First-principles data

| crystal | space group | method | spectral reflectance R(λ) at 450 nm [%] | spectral reflectance R(λ) at 550 nm [%] | spectral reflectance R(λ) at 633 nm [%] | spectral reflectance R(λ) at 650 nm [%] |
|---|---|---|---|---|---|---|
| SrMg10Pd2 | Fmmm | r²SCAN | 70 | 76 | 76 | 77 |